An In atom (bonded to 4 O and 1 H; to 4 O without the defect; 1.81 Å from the defect) at an O vacancy holding one H (charge -1; as H on metal; the missing O was bonded to 3 In and 1 Ga; nearest metals In at 1.6 Å, In at 1.8 Å, In at 2.2 Å, Zn at 3.5 Å and Ga at 3.6 Å) in amorphous InGaZnO4 (a-InGaZnO4) was studied in r²SCAN (remark: such values missed their lab check, which had only other elements; a learned potential made the glass; metals trap two of the electrons, and in HSE06 such forms are almost never as stable as charge +1), where its C_Q (e²qQ/h) of ¹¹⁵In equals -189 MHz and its electric-field-gradient (EFG) asymmetry η equals 0.25.